Calculated properties

r2SCAN+D3(BJ) run on TaMo3S8 [Imm2], at 3 GPa finished: electronic density of states near the Fermi level (within about 0.4 eV) = 0.243 states/eV per atom